Calculated properties

When vanadium replacing hafnium in monoclinic hafnium oxide (total magnetic moment 0 μB for q = +1 and 1 μB for q = 0) is calculated with HSE06 (remark: such values missed their lab check), the emission width at 0 K (electron capture at charge +1) is 0.54 eV.